[ωB97X-D3(BJ)] Ta(CH3)3Cl2···SiCl2 reactant complex on the gas-phase insertion pathway to Ta(SiCl2CH3)(CH3)2Cl2, spin multiplicity 1: Ta–C separation for the bond that undergoes scission in the reaction = 2.15 Å, Mayer bond index of the Ta-C bond that the reaction cleaves = 1.14, r_Ta–Si (bond formed during the reaction) = 3.68 Å, Ta-Si MBO (bond formed on reaction) = 0.02, r_Si–C (bond formed during the reaction) = 3.61 Å, Si-C MBO (bond formed on reaction) = 0.00
[RPBE] chromium adatom on rhodium (111) (remark: the same calculation in r2SCAN+rVV10 missed its lab check on barriers; functionals disagree on its spin): ΔE_hop, easy direction = 0.115 eV
[HSE06 ΔSCF on r2SCAN+rVV10 geometries] fluorinated monoclinic HfO2(001), with 7.6 bridging F per nm², surface Hf atom (bonded to 4 O and 2 F, and to Cl of the adsorbate; 1.0 Å below the adsorbate-free surface's top heavy atom) beside intact adsorbed TiCl4, coverage 0.95 per nm² (remark: its lab check passed, but had no case like this; one of several forms of this termination; the surface is metastable, as it has a lower form; less sure for a transition metal in a compound): Hf 4f7/2 CLS relative to the substrate component = 0.08 eV
[rev-vdW-DF2] solid Fe(C10H12O)(CO)3 (C10H12O has SMILES CC(=O)C=CC1=CCCC=C1), molecular solid crystallizing in P21/c, primitive cell containing 4 formula units: calculated density = 1.612 g cm⁻³, length of the unique-axis lattice vector = 5.734 Å, lowest zone-center optical phonon frequency = 25 1/cm
[DFT-HSE06] carbon substituting for oxygen together with added hydrogen near the amorphous Al2O3/amorphous InGa3Zn2O8 interface, z = 1.0 Å into amorphous InGa3Zn2O8, with z = 0 at interface 1 (remark: one site in one model): net spin magnetic moment in charge state 0 = 1 Bohr magnetons, maximum on-site spin moment from Hirshfeld partitioning, on C, charge state 0 = 0.63 Bohr magnetons
[DD-r2SCAN] zinc-blende SiC, point defect Sc_Si, total magnetization (μB): 1 for q = 0, 0 for q = -1 (remark: such values missed their lab check): emission FWHM at 0 K for electron capture in charge state 0 = 0.42 eV
[DFT-HSE06] zinc-blende ZnS, point defect Au_Zn, total magnetization (μB): 2 for q = +1, 1 for q = 0 (remark: such barriers missed their lab check, and real ones can be far lower): hole capture barrier from Marcus theory (initial charge state 0) = 0.00 eV
[DFT-r2SCAN] cubic Si (space group Fd-3m), Mn interstitial at the 90° Shockley partial dislocation, Burgers vector 1/6⟨112⟩, line along ⟨110⟩, glide plane (111), core structure: glide set, with the single-period reconstruction, one defect per 15.4 Å of line (remark: not checked against measurements): Fermi level above the bulk VBM at which the defect at the core changes between charge states +1 and 0 = 0.32 eV, (+2/+1) transition level above the bulk valence band maximum for the defect in bulk material = 0.04 eV, (+1/0) transition level above the bulk valence band maximum for the defect in bulk material = 0.47 eV
[optB88-vdW//rev-vdW-DF2] Al(N(CH3)2)Cl2 adsorbed on Al/Cu-terminated θ-CuAl2(101) (remark: the same calculation in rev-vdW-DF2 missed its lab check on binding energies): harmonic-oscillator adsorption free energy at 10 Pa, 200 °C = -0.82 eV, harmonic-oscillator adsorption free energy at 10 Pa, 300 °C = -0.54 eV, harmonic-oscillator adsorption free energy at 10 Pa, 400 °C = -0.27 eV
[RPBE on r2SCAN geometries] hexagonal VN (space group P-6m2), Au hopping between interstitial positions (remark: not checked against measurements): barrier to migration parallel to the (001) plane = 1.17 eV, migration energy for three-dimensional diffusion = 1.35 eV, formation energy of the highest transition state for Au migration, referenced to bulk Au = 16.07 eV
[DFT (LDA)] Ti-doped tetragonal ZrO2 (P42/nmc) with 12.5% of the cation sites substituted, εxx = εyy = -2% referred to the polar phase's (111) plane, this phase's own lowest-energy orientation, one SQS realization, Zr28Ti4O64 (remark: the same calculation in r2SCAN+rVV10 missed its lab check; the tetragonal cell is distorted, and is tetragonal only on average): relative energy (polar Pca2_1 film = 0) = -20.0 meV per formula unit
[ωB97M-V/SMD//B3LYP-D4 with no outer waters] water-solvated [VO(C4H4O6)(H2O)3] complex, distorted octahedral, doublet, ligand bound by 1 alcohol O and 1 carboxyl O, protonated at alcohol O and carboxyl O; ligand, in any protonation state: L-tartrate: V–O Wiberg bond order to the ligand's alcohol group = 0.58, Wiberg bond order between vanadium and the coordinated carboxyl oxygen = 0.46, WBI(V–O_oxo) = 2.01, smallest Wiberg bond order among the V–OH2 bonds = 0.15, max. WBI(V–OH2) = 0.28
[DFT-HSE06] ordered Hf0.5Zr0.5O2 (space group Pc), V_O–Mg_Hf pair, at an O site coordinated by 2 Hf and 1 Zr (mean distance 2.11 Å), magnetic moment 1 μB in charge state -1 and 0 μB in charge state -2, metastable configuration in charge state -2 (remark: such energies were too low in their lab check): vertical optical transition energy for electron ionization at q = -2 = 1.80 eV
[optB88-vdW//rev-vdW-DF2] dissociation of adsorbed Si3H8 into adsorbed SiH3SiHSiH3 and H on the Si-terminated C54-TiSi2(111) surface precovered with 4.4 CH3CH(CH3)O/nm², in-plane cell area 1.36 nm² (remark: the same calculation in rev-vdW-DF2 missed its lab check on clean surfaces' barriers; the surface itself rearranges; the layer rearranges into a lower form than its reference; an adsorbed state may be short-lived; it may split as it lands; the layer has a lower arrangement that the search missed; counts from the reactant's rearranged layer; the top may be too high, as its layer is in a higher form than the reactant's; the search may have missed a lower arrangement of the layer): Ea from the adsorbed reactant = 2.22 eV
[r2SCAN+rVV10] Ge(111) with each topmost Ge atom capped by a single H, band of the Ge-Si stretch of Si bonded to three C and Ge (mixed with the skeletal bend at Si bonded to three C and Ge; one mode per cell) at the reacting site after the step Ge-H* + SiMe3(NMe2) → Ge-SiMe3* + HNMe2, in-plane cell area of 1.2 nm² (remark: the product may have lower forms): vibrational frequency in the harmonic approximation = 335 1/cm, harmonic frequency with H replaced by D = 312 1/cm
[rev-vdW-DF2] subsurface interstitial F under the Mo(110) surface, the most weakly bound atom of an adsorbed layer of 10.7 F atoms/nm² (6 per cell), with the others left on the surface, most stable site 2.15 to 4.3 Å deep (remark: this method missed its lab check on pure metals): ΔE vs. F(ads) = 4.63 eV
[DFT-HSE06] N vacancy near the interface of SiO2 on Si3N4 (model 2), 6.3 Å into the amorphous Si3N4 from interface 2, site bonded to 3 Si, EF at the VBM of amorphous Si3N4, vs. N2 molecules (remark: one site in one model; its rebonding leaves an atom further out short of a bond; not checked against measurements): E_f (q = +3) = -0.28 eV
[DFT-r2SCAN] A-La2O3, point defect Ti_La, total magnetization (μB): 1 for q = +2, 0 for q = +1 (remark: one charge would lose its carrier to a band; such energies were too low in their lab check): vertical luminescence energy for conduction-band electron capture, initial defect charge +2 = 3.42 eV
[DFT-HSE06] zinc-blende SiGe (space group F-43m), Cr on Si's site, an ordered alloy, charge -1, spin 3/2, about C3v symmetry, nucleus: Cr with 4 Ge at 2.45 to 2.46 Å, part of the defect and with the most spin (remark: transition-metal guests' couplings missed their lab check; may be spin-contaminated; the orbital term is left out, and may be large): smallest-magnitude principal value of the ⁵³Cr hyperfine tensor = 2.99 MHz, second-strongest principal component of the chromium-53 hyperfine interaction = 14.7 MHz, ⁵³Cr principal hyperfine coupling constant (largest in magnitude) = 14.7 MHz, core-polarization contribution to the ⁵³Cr isotropic hyperfine constant = 65.5 MHz
[LDA on r2SCAN+rVV10 geometries] Mn_Al substitutional defect at the 180° DW on (11-20) in wz-AlN, armchair-type inversion boundary, defect charge -1, wall area per defect 107 Å² (remark: not checked against measurements; uncorrected for its images' field, which can attract the wall): defect binding energy at the domain wall, where positive values favor binding = 0.012 eV, absolute value of the defect energy difference between the two domains = 0.000 eV
[DFT-PBEsol] α-cristobalite SiO2(101) with 4.9 single silanols per nm², band of the Hf-O stretch of OH bonded to Hf (mixed with the motion of the slab's own bonds; Hf-O stretch of O bonded to Hf and Si; 2 modes per cell) at the reacting site after the step O-HfI3* + H2O → O-HfI2(OH)* + HI (earlier: HfI4 binds at O-H and loses I as HI), 1.6 nm² cell (remark: such values missed their lab check in r2SCAN+rVV10; the product may have lower forms; less sure, as it couples to atoms that were held): intensity-weighted ⟨ν̃_harm⟩ = 577 1/cm
[r2SCAN on r2SCAN+rVV10 geometries] pristine aluminum (111) substrate, surface Al atom (bonded to 7 Al, and to Cl of the adsorbate; 0.3 Å above the adsorbate-free surface's top heavy atom) beside intact adsorbed WCl5, adsorbed at a surface density of 0.91 × 10¹⁴ per cm² (remark: may be in another magnetic state): ground-state Bader charge of Al = 0.49 e, final-state Bader charge of Al, including the core-hole charge = -0.73 e
[ωB97M-V/SMD//B3LYP-D4] aqueous cleavage of the Si-H bond of SiH(NH2)2-H (a cluster model of hydrogen-rich nitride or polysilazane) by water, associative pathway in pure water, 3 extra explicit H2O (remark: this method missed its lab check; another path, with a much lower barrier, may be taken instead): Gibbs free energy barrier at 25 °C (largest rise from the reactants or any preceding minimum) = 71.2 kJ mol⁻¹, log10 of the Eyring rate constant per bond (s⁻¹) in pure water at 25 °C = 0.3
[transition-state theory on PBEsol with r2SCAN+rVV10's prefactor] single Zn adatom at an A step (with a square microfacet) of Au(111) (remark: the same calculation in r2SCAN+rVV10 missed its lab check on barriers): k_edge per path for hopping along the step foot (T = 25 °C) = 2700 s⁻¹, k_edge per path for hopping along the step foot (T = 100 °C) = 190000 s⁻¹, k_edge per path for hopping along the step foot (T = 250 °C) = 2.5e+07 s⁻¹, k_edge per path for hopping along the step foot (T = 400 °C) = 3.8e+08 s⁻¹
[PBEsol ΔSCF on HSE06 geometries] non-crystalline Al2O3 layer over a non-crystalline In3GaZn2O8 underlayer, In atom (bonded to 5 O at 2.06 to 2.34 Å; 5.3 Å from the defect's centre; 7.0 Å into the amorphous In3GaZn2O8 from the other interface) at an O vacancy with added N (charge +4; spin moment 1 μB; 6.9 Å into the amorphous In3GaZn2O8 from the interface) in a stack (remark: atoms' shifts narrowly missed their lab check; one small model of the interface; the mean of any spin-split line; includes a wider rearrangement of the stack; an unsure alignment; atoms move off their sites): In 3d core-electron binding energy shift (ΔCEBE), zeroed at the interior average of the amorphous In3GaZn2O8 film without the defect = 0.46 eV
[DFT-HSE06] O_i in the interfacial region of Si2N2O on Si(001), d = 0.6 Å into Si from interface 2, 2-fold Si coordination for q = 0, 2-fold for q = -2 (remark: one site in one model; one charge is only metastable; its rebonding leaves an atom further out short of a bond; the defect moves or rebonds away from this site; this method missed its lab check; includes rebonding): mass-weighted structural difference between the equilibrium geometries in charge states 0 and -2 = 20.4 amu^½ Å
[DFT-r2SCAN] c-Ge (Fd-3m) containing 1.4×10²¹ Be atoms per cm³ on lattice sites (3.12 at.%), neutral dopants in a periodic supercell, undoped r2SCAN lattice parameters, without SOC, CBM taken at L (remark: not checked against measurements): hole Fermi energy (Ev − EF) with the acceptors replaced by host atoms and their holes compensated by jellium = 0.723 eV
[r2SCAN+rVV10] pristine platinum (111) substrate, surface Pt atom (bonded to 9 Pt, and to C of the adsorbate; 0.2 Å above the adsorbate-free surface's top heavy atom; one of 2 alike) beside reacted AlEt3 (split into C2H5Al (on Pt) and 2 × C2H5 (on Pt)), adsorbed at a surface density of 0.94 × 10¹⁴ per cm² (remark: other products may be lower): minimum Pt–Pt bond length = 2.77 Å, maximum Pt–Pt bond length = 2.96 Å, platinum–carbon bond distance to the adsorbate = 2.07 Å
[rev-vdW-DF2] bare tetragonal SrTiO3(001), TiO2-ended, ordered monolayer of the alcohol C10H5F17O (R-OH → RO* + H*, R = 1H,1H,2H,2H-perfluorodecyl, H* on a surface anion), grafting density 1.65 molecules/nm², 1 per simulation cell (remark: not checked against measurements): grafting energy per molecule from the vapour onto the ungrafted surface (favourable when negative) = -2.41 eV, area-normalised energy of reaction between the uncoated substrate and the vapour (negative when exothermic) = -4.0 eV/nm²
[optB88-vdW//rev-vdW-DF2] MoF5 adsorbed on Si-terminated Mo3Si(110) precovered with 14.8 H per nm², 1.35 nm² cell (remark: the same calculation in rev-vdW-DF2 missed its lab check on clean surfaces; the layer rearranges into a higher form than its reference, and a lower one may exist; it may split as it lands): binding energy to the surface (negative if bound) = -2.60 eV
[DD-PBE0 on HSE06 geometries] bixbyite In2O3 (space group Ia-3), point defect Tc_In, charge +2, spin 1, on the In site with 6 O at a mean 2.19 Å, about C2 symmetry, nucleus: In with 6 O at 2.10 to 2.37 Å, 3.41 Å from the atom with the most spin, mean of 2 alike (remark: the isotropic part lacks core polarization): A_iso(¹¹⁵In) = 40.7 MHz, anisotropic ¹¹⁵In hyperfine interaction constant b (A∥ = a + 2b) = 1.50 MHz
[RPBE//r2SCAN+rVV10] (0001) facet of LaF3, ligand transfer F* + SiFCl3 → Cl* + SiF2Cl2, which hands Cl to a top La atom (originally bonded to 9 F), surface area of 1.33 nm² per cell (remark: not checked against measurements; other bonds change too): energy of the separated products relative to the most strongly bound state found = -0.49 eV